DFT results

Q: What does band alignment (HSE06, as a correction to r2SCAN+rVV10) give for the (3-2-12) surface of Ba6BiAl(BO3)6 (R-3) (against: Si) (remark: about 0.6 eV less on a face of like energy)?
A: The barrier for holes from silicon by HSE06 is 0.48 eV and the limiting barrier from silicon by HSE06 is 0.48 eV.